First-principles data

Al on Ga's site with added H near the interface of amorphous SiO2 on β-Ga2O3(-201), 2.5 Å into the β-Ga2O3 from interface 1; DFT (r2SCAN) (remark: one site in one model; shallow levels aren't counted); stable charge across the gap of β-Ga2O3: 1 e